Calculated properties

PET-OMat-S (machine-learned potential) gives a neutral vacant I site in Tl6SI4 (P4/mnc) (44-atom supercell, referenced to the pure elements) an E_f of 1.9 eV.

DFT-r2SCAN predicts that CsRbInBiI6 (F-43m) has a direction-averaged hole mass mh (harmonic mean) of 0.045 m_e.